{"formula": "cubanite (CuFe2S3)", "xc": "DFT (r2SCAN)", "Bader partial charge averaged over Cu sites [e]": 0.60, "Bader partial charge averaged over Fe sites [e]": 1.09, "Bader partial charge averaged over S sites [e]": -0.93}
{"formula": "BaSrSb (barium strontium antimonide)", "sg": "No. 129", "xc": "r²SCAN+rVV10", "barium 5d density of states at the Fermi energy per eV per barium atom": 0.092, "strontium 4d density of states at the Fermi energy per eV per strontium atom": 0.062, "antimony 5s density of states at the Fermi energy per eV per antimony atom": 0.012, "antimony 5p density of states at the Fermi energy per eV per antimony atom": 0.079}
{"formula": "Ti-Co-Al compound Ti4Co2Al5", "sg": "No. 10", "xc": "DFT (r2SCAN)", "Bader partial charge averaged over Ti sites [e]": 1.18, "Bader partial charge averaged over Co sites [e]": -1.91, "Bader partial charge averaged over Al sites [e]": -0.18}
{"formula": "Sc-Pt-Cu compound Sc4Pt5Cu", "sg": "No. 123", "xc": "DFT (r2SCAN)", "worst-axis ρ0λ [×10⁻¹⁶ Ω m²]": 35.9}
{"formula": "MgMnCo2C", "sg": "P4/mmm", "xc": "DFT (r2SCAN)", "Co–C nearest-neighbor distance [Å]": 1.93, "Mn–C nearest-neighbor distance [Å]": 1.96, "Mg–Mn nearest-neighbor distance [Å]": 2.73}
{"formula": "BaRhBiSb (barium rhodium bismuth antimonide)", "sg": "No. 63", "xc": "r²SCAN+rVV10", "plasma energy [eV]": 3.06, "square root of the mean-square Fermi velocity [×10⁵ m/s]": 4.66, "figure of merit ρ0λ [×10⁻¹⁶ Ω m²]": 26.9, "min. plasma freq. [eV]": 2.02, "max. plasma freq. [eV]": 3.86, "resistivity scaling figure of merit ρλ for the best axis [×10⁻¹⁶ Ω m²]": 18.5}
{"formula": "C14H11Cl2N", "sg": "No. 4", "xc": "r²SCAN+rVV10", "conduction-band effective mass [m_e]": 4.40}
{"formula": "CsRbPdI4 (cesium rubidium palladium iodide)", "sg": "No. 47", "xc": "r²SCAN+rVV10 shifted to the HSE06 gap", "calculated absorption edge offset above Eg [eV]": 0.90, "threshold energy for direct absorption of 10 per micrometer [eV]": 2.95, "direct-transition absorption coefficient α(589 nm) [per μm]": 0.00, "photovoltaic efficiency limit of a 0.5 μm film from direct optical transitions [%]": 5.4}